According to r2SCAN, monoclinic Ni3In2Te2 (C2/m) has a formation energy of -0.2 eV atom⁻¹.

At the MACE-MPA-0 (machine-learned potential) level, tetragonal Ag2InGaS4 (I-42m) shows a bulk modulus B0 of 55 GPa.

According to PET-MAD-S 1.6 (machine-learned potential), orthorhombic SrAuGe2 (Cmcm) has a bulk modulus B0 of 67 GPa.

At the HSE06 level, La2TaNbO8 (C2) (+1.6% biaxial strain in the (100) plane, other dimensions held) (remark: doubtful) shows a harmonic mean of the directional hole effective masses of 1.669 m_e.